{"formula": "SnHfSr2O6", "sg": "Fm-3m, No. 225", "xc": "DFT-r2SCAN", "energy of formation [eV per atom]": -3.05}
{"formula": "β1-ZnNi", "sg": "P4/mmm, No. 123", "xc": "PET-OMat-S (machine-learned potential)", "energy of formation [eV per atom]": -0.25}
{"formula": "Zn4PbSeTe4", "sg": "R3m, No. 160", "xc": "DFT-PBEsol", "energy of formation [eV per atom]": -0.35}
{"formula": "MgCd5S3Se3", "sg": "P3m1, No. 156", "xc": "MACE-MPA-0 (machine-learned potential)", "energy of formation [eV per atom]": -0.74}
{"formula": "NbW3S2Se6", "sg": "Pm", "xc": "PBE+D3(BJ)", "energy of formation [eV per atom]": -0.72}
{"formula": "TiZrPb2O6", "sg": "P4/mmm, No. 123", "xc": "WC", "remark": "doubtful: it includes the strain energy of another functional's geometry", "energy of formation [eV per atom]": -2.41}
{"formula": "CuBr2", "sg": "P4/mmm", "xc": "r²SCAN+D4", "remark": "doubtful: it includes the strain energy of another functional's geometry", "energy of formation [eV per atom]": -0.29, "lab value": "CuBr2 (C2/m): formation enthalpy = -138.5 kJ/mol (298 K)"}
{"formula": "Ga7BP8", "sg": "Pm, No. 6", "xc": "PET-OMAD-S (machine-learned potential)", "energy of formation [eV per atom]": -0.35}
{"formula": "InBiN2", "sg": "R-3m, No. 166", "xc": "PET-OMat-S (machine-learned potential)", "energy of formation [eV per atom]": 0.52}
{"formula": "Hf2SrBaO6", "sg": "Amm2, No. 38", "xc": "DFT-r2SCAN", "remark": "doubtful", "energy of formation [eV per atom]": -3.74}
{"formula": "Cu2Sb2S5", "sg": "P-3m1, No. 164", "xc": "DFT (LDA)", "remark": "doubtful: it includes the strain energy of another functional's geometry", "energy of formation [eV per atom]": -0.24}
{"formula": "CoTi2YH6", "sg": "Amm2, No. 38", "xc": "DFT-PBE", "remark": "doubtful: it includes the strain energy of another functional's geometry", "energy of formation [eV per atom]": -0.27}